Computed values

r2SCAN+D4 predicts that GeSe·2H2O in Cmc21 has a ΔEf of -0.79 eV/atom.
DFT-r2SCAN gives ScNi3B2 in P6222 a net magnetization of 0.00 μB per atom.
DFT-PBE predicts that Al3Co3Si4 in Im-3m has a ΔEf of -0.45 eV/atom.
DFT-r2SCAN gives shandite-type Co3S2Sn2 a ΔEf of -0.29 eV/atom.
DFT-HSE06 predicts that F4HgLu2S2 in P-3m1 has a calculated minimum direct band gap of 3.13 eV.
DFT-r2SCAN predicts that B6Cr2Mg in Immm has a density ρ of 4.04 g/cm3, an E_coh of 5.33 eV/atom and a N(EF) of 0.41 per eV per atom.
DFT-r2SCAN gives Cr3Na4O6 in R-3m a V/N of 11.3 Å3/atom.
r2SCAN+rVV10 predicts that Mn2PdTe3 in P-6m2 has a ΔEf of -0.45 eV/atom.